When tetragonal SrSn₄Te₅ (I4/m, No. 87) (temperature: 600) is calculated with PET-OMAD, anharmonic (SCPH), on a structure that the potential relaxed and DFT didn't, the minimum static SCPH frequency in the supercell at 600 K with a machine-learning interatomic potential is 19 1/cm, the static-limit frequency of the lowest-lying mode that doubles the unit cell, from SCPH at 600 K with a machine-learned force field is 25 1/cm, the static ω(Γ) of the lowest optical branch at T = 600 K (SCPH, MLIP) is 40 1/cm, the static frequency of the lowest Γ-point optical phonon, if polar, at 600 K from SCPH with a machine-learned potential is 40 1/cm, the anharmonicity measure σ^A at 600 K (SCPH, MLIP) is 0.45 and the equilibrium volume at 600 K (SCPH, MLIP) is 33.38 Å³/atom.
We ran PET-OMat, anharmonic (SCPH), on a structure that the potential relaxed and DFT didn't on orthorhombic Cs₂PtAs₂ (Cmcm, No. 63) (temperature: 600) and found that its minimum static SCPH frequency in the supercell at 600 K with a machine-learning interatomic potential is 8 1/cm, its static-limit frequency of the lowest-lying mode that doubles the unit cell, from SCPH at 600 K with a machine-learned force field is 13 1/cm, its static ω(Γ) of the lowest optical branch at T = 600 K (SCPH, MLIP) is 16 1/cm, its anharmonicity measure σ including zero-point motion at 600 K from SCPH with a machine-learned potential is 0.46, its equilibrium volume at 600 K (SCPH, MLIP) is 38.42 Å³/atom and its vibrational free energy at 600 K from SCPH with a machine-learned potential is -282.3 meV per atom.
We ran PET-OMat, anharmonic (SCPH), on a structure that the potential relaxed and DFT didn't on rhombohedral KBa₃SnBi (R3m, No. 160) (temperature: 600) and found that its minimum static SCPH frequency in the supercell at 600 K with a machine-learning interatomic potential is 22 1/cm, its static-limit frequency of the lowest-lying mode that doubles the unit cell, from SCPH at 600 K with a machine-learned force field is 22 1/cm, its static ω(Γ) of the lowest optical branch at T = 600 K (SCPH, MLIP) is 35 1/cm, its static frequency of the lowest Γ-point optical phonon, if polar, at 600 K from SCPH with a machine-learned potential is 35 1/cm, its anharmonicity measure σ including zero-point motion at 600 K from SCPH with a machine-learned potential is 0.39 and its equilibrium volume at 600 K (SCPH, MLIP) is 52.35 Å³/atom.
We ran PET-OMAD, anharmonic (SCPH), on a structure that the potential relaxed and DFT didn't on rhombohedral TlAgSb₂Te₄ (R3̄m, No. 166) (temperature: 600) and found that its minimum static SCPH frequency in the supercell at 600 K with a machine-learning interatomic potential is 16 1/cm, its static-limit frequency of the lowest-lying mode that doubles the unit cell, from SCPH at 600 K with a machine-learned force field is 16 1/cm, its static ω(Γ) of the lowest optical branch at T = 600 K (SCPH, MLIP) is 31 1/cm, its anharmonicity measure σ including zero-point motion at 600 K from SCPH with a machine-learned potential is 0.49, its equilibrium volume at 600 K (SCPH, MLIP) is 30.73 Å³/atom and its vibrational free energy at 600 K from SCPH with a machine-learned potential is -270.3 meV per atom.
We ran PET-MAD, anharmonic (SCPH), on a structure that the potential relaxed and DFT didn't on trigonal RbCd₂SbTe (P3m1, No. 156) (temperature: 600) and found that its minimum static SCPH frequency in the supercell at 600 K with a machine-learning interatomic potential is 12 1/cm, its static-limit frequency of the lowest-lying mode that doubles the unit cell, from SCPH at 600 K with a machine-learned force field is 22 1/cm, its static ω(Γ) of the lowest optical branch at T = 600 K (SCPH, MLIP) is 34 1/cm, its static frequency of the lowest Γ-point optical phonon, if polar, at 600 K from SCPH with a machine-learned potential is 34 1/cm, its anharmonicity measure σ^A at 600 K (SCPH, MLIP) is 0.42 and its equilibrium volume at 600 K (SCPH, MLIP) is 36.44 Å³/atom.